According to ωB97X-D3(BJ), the gas-phase protolysis Pt(MeCp)(CH3)2F + HF → Pt(MeCp)(CH3)F2 + CH4 has a r(Pt–F) for the bond formed in the first product of 1.96 Å, a first-product Mayer bond order for the newly created Pt–F bond of 0.65, a Hirshfeld charge of Pt in the first product of 0.59 e, a r_H–C (new bond in product 2) of 1.10 Å and a Mayer's bond order for the new hydrogen-carbon bond in the second-listed product of 1.00.